Simulation summary

Crystal	Symmetry	System	Method	Result
HfCo2Al5	I4/mmm, #139	Mn incorporated on the Co sublattice, 1 out of 8	DFT-PBEsol	mean density of states in a window of roughly ±0.4 eV centred on E_F 0.488 states/eV per atom; spin polarisation in the vicinity of the Fermi level -11.76 %; net spin magnetisation per cell 2.885 μ_B; maximum local spin moment 2.212 μ_B
Heusler FeCo2Ge	-	Pt incorporated on the Ge sublattice, doped with 25% platinum	DFT-PBEsol	a 5.671 angstrom; average distance from the impurity site to the 8 nearest atoms 2.530 angstrom; relative change in mean atomic volume 1.147 %